1. Al3Ni2 in P-3m1, dissolved V, element-rich limits at μi = μi(pure element) or where a vacancy formation energy reaches zero, other compounds neglected: optB86b-vdW on r2SCAN geometries (remark: the same calculation in r2SCAN missed its lab check; this route is in doubt) Ni-rich equilibrium activation enthalpy of diffusion via V_Ni, with its most stable site as the zero of energy 5.81 eV, equilibrium activation energy for diffusion by the Al vacancy mechanism, relative to its most stable site (Ni-rich limit) 2.53 eV, equilibrium activation energy for diffusion by the Ni vacancy mechanism, relative to its most stable site (Al-rich limit) 2.01 eV, Al-rich equilibrium activation enthalpy of diffusion via V_Al, with its most stable site as the zero of energy 3.88 eV